DFT results

rearranged form of bare monoclinic HfO2(001), then modified (O replaced by S: 0.9 per nm²), recoil ejection of Hf from the surface, kick along the outward normal to the Hf atom, which has 5 Hf-O and 1 Hf-S bonds to the surface and lies 0.88 Å below the highest atom, 1.06 nm² cell at 0 K by r2SCAN → mean Hf–O anchoring bond length, pre-kick 2.10 Å, pre-recoil Hf–S bond distance between the kicked species and the surface 2.84 Å, initial Bader charge of the Hf recoil atom 2.56 e, avg. Bader charge (bonded O neighbors, pre-kick) -1.28 e, avg. Bader charge (bonded S neighbors, pre-kick) -1.22 e